| formula | symmetry | system | theory | remark | result |
|---|---|---|---|---|---|
| Rb2LiCrI6 | P-3m1 | -1.5% biaxial strain in the (0001) plane | PBEsol | - | maximum site-projected spin moment 2.964 μ_B; magnetocrystalline anisotropy energy E_MCA (positive favors an easy axis) 0.010 meV atom⁻¹; Ku 0.045 MJ/m³; M_orb for the most magnetic atomic species 0.081 μ_B; ΔE vs. the undeformed cell 1.906 meV atom⁻¹; average of the two in-plane principal stresses (tension taken as positive) -0.555 GPa |
| C7H7Cl2CuN7 | P-1 | at 1.5 GPa | HSE06+D3(BJ) | - | maximum site-projected spin moment 0.689 μ_B |
| AgNiRhCl6 | P-31m | - | M05-2X | - | maximum site-projected spin moment 1.734 μ_B |
| Na2CoF2Cl2 | C2/m | ++−− spin pattern | r2SCAN | - | maximum site-projected spin moment 2.514 μ_B; total energy relative to the calculation initialised with parallel magnetic moments -0.208 meV per Co atom |
| InMnVF6 | P312 | -1.2% uniaxial strain along [11-20] | PBEsol+U | - | maximum site-projected spin moment 4.680 μ_B |
| Ba2VO3H | Immm | at 3 GPa | HSE06 | doubtful: the result may have an error that comes from the set-up or the analysis | maximum site-projected spin moment 1.527 μ_B |
| Mg2Mn2S3Se | Cm | +3% [001] uniaxial strain, lateral dimensions fixed | HSE06 | - | maximum site-projected spin moment 4.490 μ_B; ΔE vs. the undeformed cell 5.948 meV atom⁻¹; tension-positive uniaxial stress 2.760 GPa |
| Cr2OSBr2 | Pmmn | at 0.5 GPa | LDA | - | maximum site-projected spin moment 3.262 μ_B |
| RhCoHgAl | F-43m | - | PBEsol | doubtful | maximum site-projected spin moment 0.227 μ_B |
| LaMnSb2 | P4/nmm | - | HSE06 | - | maximum site-projected spin moment 4.268 μ_B |
| TiCo | Pm-3m | uniaxial strain ε = -3.6% along [111] | PBEsol | doubtful | maximum site-projected spin moment 0.647 μ_B |
| Li14MnCuO9 | P3 | ε_biax = +1% in the (0001) plane | HSE06 | - | maximum site-projected spin moment 3.935 μ_B |
| Ba4IrO6 | R-3c | - | r2SCAN | - | maximum site-projected spin moment 0.597 μ_B |
| BaCrS2 | P4/nmm | spins up-down-up-down | r2SCAN | - | maximum site-projected spin moment 3.221 μ_B; E − E(FM start) 25.93 meV per Cr atom |
| ZnMn2CrO6 | R3 | ε_biax = +0.75% in the (0001) plane | r2SCAN | - | maximum site-projected spin moment 3.410 μ_B; ΔE vs. the undeformed cell 1.086 meV atom⁻¹; average of the two in-plane principal stresses (tension taken as positive) 2.671 GPa |
| SmHO2 | P2_1/m | - | HSE06 | - | maximum site-projected spin moment 4.896 μ_B |